First-principles data

Compound; Case; Theory; Remark; Segregation energy of Ca from the film's middle, negative if favorable [eV per Ca]
freestanding Hf0.5Zr0.5O2 membrane with (-111) faces and 6 cation layers, derived from the monoclinic P21/c polymorph; Hf/Zr alternating plane by plane, clean surfaces, 1 substitutional Ca at Hf sites with 1 O vacancy in a 44 Å² lateral cell, dopants in the second cation layer from the surface; LDA on r2SCAN+rVV10 geometries; "the same calculation in r2SCAN+rVV10 missed its lab check; includes a move of the O vacancy to the surface"; -1.074